Calculated properties

HSE06-D3(BJ)//r2SCAN+rVV10 with a CCSD(T) cluster correction run on α-cristobalite SiO2(101) with 4.9 single silanols per nm², reaction O-Ti(OEt)3* + H2O → O-Ti(OH)(OEt)2* + EtOH (co-reactant's ligand exchange; following O-H* + Ti(OEt)4 → O-Ti(OEt)3* + EtOH; the grafted Ti is bonded to one O of the surface), 1.63 nm² cell (remark: r2SCAN+rVV10 missed its lab check on barriers) finished: energy barrier relative to the adsorbed reactants = 0.44 eV, barrier height measured from the separated reactants = -0.24 eV, reverse activation energy relative to the adsorbed products = 0.35 eV, largest energy rise from any state to any later state along the reaction coordinate, including product desorption = 1.06 eV